Computed values

Zr$_6$ZnBi$_2$ (P-62m, No. 189)
functional: PBEsol with the coupling to phonons, with spin-orbit coupling
electronic heat capacity coefficient γ$_{el}$ (SOC included): 12.04 mJ/(mol K²)

tetragonal tungsten disilicide (I4/mmm, No. 139)
functional: PBEsol with the coupling to phonons, with spin-orbit coupling
electronic heat capacity coefficient γ$_{el}$ (SOC included): 0.57 mJ/(mol K²)